Mo2N (R-3m), -2.25% biaxial strain in the (0001) plane, other dimensions held
functional: PBE
DOS near EF (about ±0.2 eV): 0.553 states/eV per atom
avg. Fermi velocity vF: 4.145 10⁵ m/s
elastic strain energy: 28.51 meV/atom
mean in-plane stress (negative in compression): -17.50 GPa

CdSnPAs (R3m)
functional: WC
remark: doubtful
DOS near EF (about ±0.2 eV): 0.094 states/eV per atom

Au3CuSn4 (P2/m, no. 10), ε_biax = -1.6% in the (010) plane
functional: PBE+D3
DOS near EF (about ±0.2 eV): 0.332 states/eV per atom

L10 NiFe, uniaxial strain ∥ [001]: +1.5%, transverse dimensions constant
functional: PBEsol
DOS near EF (about ±0.2 eV): 0.654 states/eV per atom
avg. Fermi velocity vF: 4.603 10⁵ m/s
spin polarization ratio near the Fermi energy: -44.19 %
largest local magnetic moment (spin contribution): 2.694 μ_B
experimental value: unstrained Fe0.5Ni0.5 (alloy, Fm-3m): ordered moment 2.6 μB (for Fe, neutron diffraction and magnetometry)